Computed values

TaAu2Ga (space group Cmmm) was studied in PBEsol, where its V/N equals 16.8 Å³ per atom. Hf2TiCoV4Ge4 (space group Amm2) (at 5 GPa) was studied in SG4, where its V/N equals 14.8 Å³ per atom.